Computed values

gaseous MoCp(CO)2, name: dicarbonyl(cyclopentadienyl)molybdenum by B2GP-PLYP-D3(BJ)//ωB97X-D3(BJ) → electronic energy of the quartet relative to the doublet 0.33 eV